According to r2SCAN+rVV10, PbZnSiS4 (R3m) has a theoretical VBM–CBM gap of 0.0 eV. At the PBE+D3(BJ) level, Ge3Si3N8 (Pm) ((100) biaxial strain, ε_∥ = +2.4%, ε_⊥ = 0) shows a theoretical VBM–CBM gap of 2.5 eV.